formula, symmetry, case, theory, remark, density of states within about 0.2 eV of the Fermi level [states/eV per atom]
(110) tetragonal MgSc₃Ni₂ surface, P4/mmm, 6.7 Å slab, DFT (LDA), doubtful, 0.798
trigonal MgY₂S₃, P3̄m1, -, DFT (r2SCAN), doubtful, 0.243